First-principles data

GeSb₄SnTe₈, ultrathin sheet / HSE03 / ionization potential: 4.95 eV
ScSbS3, sheet / DFT-PBEsol / ionization potential: 6.05 eV
ordered Zn₀.₅Hg₀.₅Br₂, ultrathin sheet, biaxial strain ε_∥ = +3.6% / DFT-PBE / ionization potential: 7.12 eV
GeSe, ultrathin sheet, biaxial strain ε_∥ = +3.2% / DFT (LDA) / ionization potential: 4.90 eV
TiSnF8, sheet, -2% biaxial strain in its plane / HSEsol / ionization potential: 12.48 eV
Bi₂SeTe₂, ultrathin sheet / DFT-PBEsol / ionization potential: 5.41 eV
Bi2Al2As3Br3, sheet / rVV10 (remark: doubtful) / ionization potential: 5.28 eV
SSeW, ultrathin sheet, biaxial strain ε_∥ = -2% / DFT-PBEsol (remark: doubtful) / ionization potential: 5.75 eV
Br₂Cd, ultrathin sheet / DFT-PBE / ionization potential: 7.30 eV
MoSe₂, ultrathin sheet / DFT-PBEsol / ionization potential: 5.36 eV
BiSb5Te9, sheet, +1% uniaxial strain in its plane, at right angles to a shortest lattice vector / HSE06@PBE / ionization potential: 5.29 eV
CdI₂, ultrathin sheet / DFT (LDA) / ionization potential: 6.48 eV
Sc₂SeTe₂, ultrathin sheet, uniaxially strained in-plane by +3%, normal to a shortest lattice vector, remaining dimensions unchanged / DFT-PBEsol / ionization potential: 5.42 eV
GeS, ultrathin sheet / HSE06@PBE / ionization potential: 5.43 eV
BiGeInTe₄, ultrathin sheet, biaxial strain ε_∥ = +0.5% / PBE0 (remark: doubtful) / ionization potential: 5.61 eV
FePTe₃, ultrathin sheet, uniaxially strained in-plane by +4%, normal to a shortest lattice vector / DFT (LDA) / ionization potential: 4.95 eV
O₈Te₂Zr, ultrathin sheet / DFT (r2SCAN) / ionization potential: 9.45 eV
S₂Se₂SiSn, ultrathin sheet / r2SCAN+D3(BJ) (remark: doubtful) / ionization potential: 6.32 eV
Mo₃SSe₃Te₂, ultrathin sheet, biaxial strain ε_∥ = +1% / HSE06@PBE (remark: doubtful) / ionization potential: 5.38 eV
I₂Pb, ultrathin sheet / rSCAN / ionization potential: 6.58 eV
As₂S₃, ultrathin sheet, uniaxially strained in-plane by -2%, normal to a shortest lattice vector / PBEsol+D3 / ionization potential: 5.47 eV
Hf4Se3S5, sheet, -1.2% biaxial strain in its plane / HSE06@PBE / ionization potential: 6.19 eV
Sb₂Te₃, ultrathin sheet, biaxial strain ε_∥ = +1% / DFT (r2SCAN) / ionization potential: 5.19 eV
CdO₂Sn, ultrathin sheet / HSE06@PBE / ionization potential: 5.34 eV